Simulation summary

According to GGA-PBE, GeSi2N4 [P2_1/m] (+2.4% uniaxial strain along [001]) has a hole mass (harmonic mean over directions) of 1.259 m_e and a uniaxial stress, positive in tension of 6.861 GPa. At the rev-vdW-DF2 level, YScGa4N6 [Cm] (-2.4% biaxial strain in the (001) plane) (remark: doubtful) shows a hole mass (harmonic mean over directions) of 1.380 m_e. According to GGA-PBEsol, SnO2 [P6_3/mmc] (remark: doubtful) has a hole mass (harmonic mean over directions) of 3.424 m_e. According to r²SCAN, a sheet of NbReS4 (+4.8% biaxial strain in its plane) has a hole mass (harmonic mean over directions) of 1.112 m_e. At the GGA-PBE level, Cs2BaSnBr5Cl [Amm2] shows a hole mass (harmonic mean over directions) of 0.345 m_e. According to LDA, Sn2AlTaO6 [P4/mmm] has a hole mass (harmonic mean over directions) of 0.320 m_e. At the GGA-PBE level, Pb4SSeTe2 [Pm] (at 0.5 GPa) shows a hole mass (harmonic mean over directions) of 0.330 m_e. According to PBE+U, Pb2HfSnO6 [Pmm2] (remark: doubtful) has a hole mass (harmonic mean over directions) of 0.689 m_e. According to GGA-PBE, MgSiO3 [R32] (-2.4% uniaxial strain along [1-100]) (remark: doubtful) has a hole mass (harmonic mean over directions) of 2.551 m_e. According to GGA-PBEsol, SbSe2 [C2/c] (remark: doubtful: the gap is so narrow that the bands may be inverted) has a hole mass (harmonic mean over directions) of 0.126 m_e. According to GGA-PBEsol, Ga7AlP3As5 [Pm] (-2% biaxial strain in the (001) plane) has a hole mass (harmonic mean over directions) of 0.162 m_e, an energy relative to the unstrained cell of 10.10 meV/atom and a mean in-plane stress, positive in tension of -3.717 GPa. According to GGA-PBEsol, LuAlO3 [R3c] (remark: doubtful) has a hole mass (harmonic mean over directions) of 0.885 m_e. At the GGA-PBEsol level, Cd5Se4Te [I-4m2] shows a hole mass (harmonic mean over directions) of 0.122 m_e. According to GGA-PBEsol, SrCaO2 [P-6m2] (+2% uniaxial strain along [1-100]) has a hole mass (harmonic mean over directions) of 0.781 m_e, an energy relative to the unstrained cell of 2.425 meV/atom and a uniaxial stress, positive in tension of 2.739 GPa. According to GGA-PBEsol, Na5Cl4Br [R-3m] (+2.4% biaxial strain in the (0001) plane) has a hole mass (harmonic mean over directions) of 1.305 m_e, an energy relative to the unstrained cell of 2.622 meV/atom and a mean in-plane stress, positive in tension of 0.945 GPa. According to vdW-DF-C09, WMoO6 [Pmc2_1] has a hole mass (harmonic mean over directions) of 1.687 m_e. At the AM05 level, perovskite RbMnF3 [Pm-3m] (-1% biaxial strain in the (001) plane) shows a hole mass (harmonic mean over directions) of 2.986 m_e, a largest spin moment on one atom of 4.490 μB, an energy relative to the unstrained cell of 1.388 meV/atom and a mean in-plane stress, positive in tension of -1.456 GPa. According to r²SCAN, Al3Hf2C2N3 [Imm2] (remark: doubtful) has a hole mass (harmonic mean over directions) of 0.449 m_e. At the LDA level, RbLiTa2O6 [Pmm2] (remark: doubtful) shows a hole mass (harmonic mean over directions) of 1.647 m_e. According to vdW-DF-cx, vacancy-ordered double perovskite Cs2SnCl6 [Fm-3m] (+2.4% biaxial strain in the (001) plane) (remark: doubtful) has a hole mass (harmonic mean over directions) of 1.717 m_e. At the GLLB-SC level, Sc4Ga3BN8 [Pm] shows a hole mass (harmonic mean over directions) of 1.260 m_e. According to PW91, SnSi4C5 [R3m] has a hole mass (harmonic mean over directions) of 0.595 m_e. According to PW91, HfTiO4 [P-42_1m] has a hole mass (harmonic mean over directions) of 2.620 m_e. At the GGA-PBEsol level, PbSc2ZrO6 [I-42m] shows a hole mass (harmonic mean over directions) of 1.355 m_e.